First-principles data

crystal & space group & system & theory & remark & result \\
\hline
YCuSi & P-62m & - & PET-OMat-S (machine-learned potential) & - & elastic stiffness coefficient c44 80.05 GPa; Poisson's ratio from the Hill-averaged bulk and shear moduli 0.265; isotropic aggregate V_P 5.458 km s⁻¹; S-wave velocity of the polycrystalline material 3.088 km s⁻¹; elastic-constant Debye temperature T_D 389.7 K \\
SnPb3Se3Te & R3m & - & GGA-PBEsol & - & elastic stiffness coefficient c44 12.49 GPa \\
Sr2TeH2 & I4/mmm & - & PET-MAD-S 1.6 (machine-learned potential) & - & elastic stiffness coefficient c44 22.04 GPa; Poisson's ratio from the Hill-averaged bulk and shear moduli 0.213; isotropic aggregate V_P 4.012 km s⁻¹; S-wave velocity of the polycrystalline material 2.423 km s⁻¹; elastic-constant Debye temperature T_D 282.6 K \\
Ga2Se5 & I4/m & - & GGA-PBEsol & - & elastic stiffness coefficient c44 19.06 GPa; Poisson's ratio from the Hill-averaged bulk and shear moduli 0.147; isotropic aggregate V_P 3.263 km s⁻¹; S-wave velocity of the polycrystalline material 2.099 km s⁻¹; elastic-constant Debye temperature T_D 238.2 K \\
HfZrMoIr & P4mm & - & MACE-MPA-0 (machine-learned potential) & - & elastic stiffness coefficient c44 60.06 GPa; Poisson's ratio from the Hill-averaged bulk and shear moduli 0.327; isotropic aggregate V_P 4.616 km s⁻¹; S-wave velocity of the polycrystalline material 2.341 km s⁻¹; elastic-constant Debye temperature T_D 297.5 K \\
NaBaAgSnSe4 & I-4 & - & SevenNet-0 (machine-learned potential) & - & elastic stiffness coefficient c44 8.09 GPa; Poisson's ratio from the Hill-averaged bulk and shear moduli 0.395; isotropic aggregate V_P 2.680 km s⁻¹; S-wave velocity of the polycrystalline material 1.116 km s⁻¹; elastic-constant Debye temperature T_D 121.0 K \\
FeAu3 & I4/mmm & - & EAM (force field) & - & elastic stiffness coefficient c44 65.35 GPa; Poisson's ratio from the Hill-averaged bulk and shear moduli 0.386; isotropic aggregate V_P 3.729 km s⁻¹; S-wave velocity of the polycrystalline material 1.608 km s⁻¹; elastic-constant Debye temperature T_D 216.9 K \\
Ca4SnTe5 & I4/mmm & - & MACE-MPA-0 (machine-learned potential) & - & elastic stiffness coefficient c44 16.88 GPa; Poisson's ratio from the Hill-averaged bulk and shear moduli 0.234; isotropic aggregate V_P 3.799 km s⁻¹; S-wave velocity of the polycrystalline material 2.240 km s⁻¹; elastic-constant Debye temperature T_D 230.5 K \\
CoCu2 & P-62m & - & EAM (force field) & - & elastic stiffness coefficient c44 18.50 GPa; Poisson's ratio from the Hill-averaged bulk and shear moduli 0.367 \\
FeCoAl2 & Fm-3m & at 15 GPa & GGA-PBEsol & - & elastic stiffness coefficient c44 185.2 GPa; Poisson's ratio from the Hill-averaged bulk and shear moduli 0.249; isotropic aggregate V_P 8.369 km s⁻¹; S-wave velocity of the polycrystalline material 4.840 km s⁻¹; elastic-constant Debye temperature T_D 728.0 K \\
Hf2Mn2Al3 & P6/mmm & - & PET-OMat-S (machine-learned potential) & not the ground state & elastic stiffness coefficient c44 71.49 GPa; frequency of the highest optical mode at Γ in the computed cell 518.1 cm-1; Poisson's ratio from the Hill-averaged bulk and shear moduli 0.229; isotropic aggregate V_P 4.697 km s⁻¹; S-wave velocity of the polycrystalline material 2.784 km s⁻¹; elastic-constant Debye temperature T_D 361.9 K \\
Ti3RhCo2 & P4/mmm & - & r²SCAN & doubtful & elastic stiffness coefficient c44 82.54 GPa; Poisson's ratio from the Hill-averaged bulk and shear moduli 0.308; isotropic aggregate V_P 6.202 km s⁻¹; S-wave velocity of the polycrystalline material 3.266 km s⁻¹; elastic-constant Debye temperature T_D 453.0 K \\
Mo2ZnC & P-6m2 & - & PET-OMAD-S (machine-learned potential) & - & elastic stiffness coefficient c44 104.2 GPa; Poisson's ratio from the Hill-averaged bulk and shear moduli 0.292; isotropic aggregate V_P 6.137 km s⁻¹; S-wave velocity of the polycrystalline material 3.327 km s⁻¹; elastic-constant Debye temperature T_D 473.8 K \\
GaAl5PAs5 & P3m1 & - & GFN1-xTB (tight binding) & - & elastic stiffness coefficient c44 24.02 GPa; Poisson's ratio from the Hill-averaged bulk and shear moduli 0.303; Vickers hardness H_V from an empirical formula 4.538 GPa; isotropic aggregate V_P 5.250 km s⁻¹; S-wave velocity of the polycrystalline material 2.793 km s⁻¹; elastic-constant Debye temperature T_D 332.0 K \\
ordered AlP0.2As0.8 & I-4m2 & - & PET-OMAD-S (machine-learned potential) & - & elastic stiffness coefficient c44 48.73 GPa; Poisson's ratio from the Hill-averaged bulk and shear moduli 0.276; Vickers hardness H_V from an empirical formula 5.596 GPa; isotropic aggregate V_P 5.885 km s⁻¹; S-wave velocity of the polycrystalline material 3.275 km s⁻¹; elastic-constant Debye temperature T_D 385.3 K \\
NaSr2SbO & P4/mmm & - & MACE-MPA-0 (machine-learned potential) & - & elastic stiffness coefficient c44 32.45 GPa; Poisson's ratio from the Hill-averaged bulk and shear moduli 0.217; isotropic aggregate V_P 4.377 km s⁻¹; S-wave velocity of the polycrystalline material 2.632 km s⁻¹; elastic-constant Debye temperature T_D 296.5 K \\
Hf2Ti2O & P4/mmm & - & MACE-MPA-0 (machine-learned potential) & - & elastic stiffness coefficient c44 76.37 GPa; Poisson's ratio from the Hill-averaged bulk and shear moduli 0.341; isotropic aggregate V_P 4.598 km s⁻¹; S-wave velocity of the polycrystalline material 2.259 km s⁻¹; elastic-constant Debye temperature T_D 298.9 K \\
Na3YO3 & Pm-3m & - & GGA-PBEsol & - & elastic stiffness coefficient c44 49.09 GPa; Poisson's ratio from the Hill-averaged bulk and shear moduli 0.236; isotropic aggregate V_P 6.980 km s⁻¹; S-wave velocity of the polycrystalline material 4.104 km s⁻¹; elastic-constant Debye temperature T_D 558.6 K \\
Pt2NiRu5 & I4/mmm & - & PET-OMat-S (machine-learned potential) & - & elastic stiffness coefficient c44 166.5 GPa; Poisson's ratio from the Hill-averaged bulk and shear moduli 0.288; isotropic aggregate V_P 5.580 km s⁻¹; S-wave velocity of the polycrystalline material 3.044 km s⁻¹; elastic-constant Debye temperature T_D 420.4 K \\
B2CTe & I-42d & - & LDA & - & elastic stiffness coefficient c44 182.8 GPa; Poisson's ratio from the Hill-averaged bulk and shear moduli 0.174; isotropic aggregate V_P 7.970 km s⁻¹; S-wave velocity of the polycrystalline material 5.006 km s⁻¹; elastic-constant Debye temperature T_D 737.4 K \\
Li4BaSb2 & R-3m & - & SevenNet-0+D3(BJ) (machine-learned potential) & - & elastic stiffness coefficient c44 11.91 GPa; Poisson's ratio from the Hill-averaged bulk and shear moduli 0.287; isotropic aggregate V_P 3.690 km s⁻¹; S-wave velocity of the polycrystalline material 2.018 km s⁻¹; elastic-constant Debye temperature T_D 234.9 K \\
Mg3Al2Se6 & R3 & - & PET-OMat-S (machine-learned potential) & - & elastic stiffness coefficient c44 15.65 GPa; Poisson's ratio from the Hill-averaged bulk and shear moduli 0.285; isotropic aggregate V_P 4.174 km s⁻¹; S-wave velocity of the polycrystalline material 2.290 km s⁻¹; elastic-constant Debye temperature T_D 253.1 K \\
In6NP4As & R3 & - & GFN1-xTB (tight binding) & - & elastic stiffness coefficient c44 18.20 GPa; Poisson's ratio from the Hill-averaged bulk and shear moduli 0.331; Vickers hardness H_V from an empirical formula 3.445 GPa; isotropic aggregate V_P 4.252 km s⁻¹; S-wave velocity of the polycrystalline material 2.136 km s⁻¹; elastic-constant Debye temperature T_D 244.0 K \\
In5Ga2As7 & I-4m2 & - & PET-OMAD-S (machine-learned potential) & - & elastic stiffness coefficient c44 35.55 GPa; Poisson's ratio from the Hill-averaged bulk and shear moduli 0.291; Vickers hardness H_V from an empirical formula 3.984 GPa; isotropic aggregate V_P 4.030 km s⁻¹; S-wave velocity of the polycrystalline material 2.187 km s⁻¹; elastic-constant Debye temperature T_D 243.3 K \\